Computed values

compound; symmetry; functional; cell volume per atom [Å^3/atom]
CuSbSe; Cm; r²SCAN; 26.2